Simulation summary

PBE0-D3(BJ) gives the gas-phase reaction Ge(C5Me5)2 → Ge(C5Me5) + C5Me5 a shortest Ge-C bond length to the leaving ligand in the reactant of 2.410 Å, a longest Ge-C bond length to the leaving ligand in the reactant of 2.622 Å, a summed Wiberg-Mayer bond order to the departing ligand of 1.05, a Σq_Bader over the atoms of the leaving ligand, reactant state of -0.42 e and an unrelaxed electronic dissociation energy of 300 kJ mol⁻¹. PBE0-D3(BJ) gives the gas-phase reaction GeCpCl3 → GeCl3 + Cp a shortest Ge-C bond length to the leaving ligand in the reactant of 1.958 Å, a longest Ge-C bond length to the leaving ligand in the reactant of 3.584 Å, a summed Wiberg-Mayer bond order to the departing ligand of 0.91, a relaxed bond stiffness (inverse compliance) of the bond being cleaved of 224 N/m, a Σq_Bader over the atoms of the leaving ligand, reactant state of -0.24 e and an unrelaxed electronic dissociation energy of 308 kJ mol⁻¹.